Calculated properties

PBEsol on HSE06 geometries run on 2H-aluminum nitride, silicon-hafnium pair (Si(Al)–Hf(Al)), charge -1, spin 1/2, about Cs symmetry, nucleus: Al with 4 N at 1.88 to 1.90 Å, 5.5 Å from the atom with the most spin, mean of 2 alike (remark: the isotropic part lacks core polarization) finished: isotropic component of the aluminum-27 hyperfine interaction = 8.82 MHz, b(²⁷Al) = (A∥ − A_iso)/2 = 0.47 MHz